DFT results

The band of the skeletal bend at CH bonded to two C and Ru (mixed with the antisymmetric Ru-C stretch of CH bonded to two C and Ru; 2 modes per cell) at the reacting site after the step Si-H* + RuCp2 → Si-Ru(C5H5)* + CpH on dimerized Si(100) slab (2×1 reconstruction, one terminal H per dimer atom) (cell area 1.2 nm²) was studied in DFT-PBEsol (remark: the product may have lower forms), where its intensity-weighted mean harmonic frequency equals 576 cm-1.
The band of the symmetric C-H stretch of CH3 bonded to O (2 modes per cell) at the reacting site after the step O-H* + Si(nPr)(OMe)3 → O-Si(nPr)(OMe)2* + MeOH on (101) surface of α-cristobalite SiO2 with 4.9 Q³ silanols/nm² (cell area 1.6 nm²) was studied in DFT-PBEsol (remark: such values missed their lab check in r2SCAN+rVV10; the product may have lower forms), where its intensity-weighted mean harmonic frequency equals 2939 cm-1.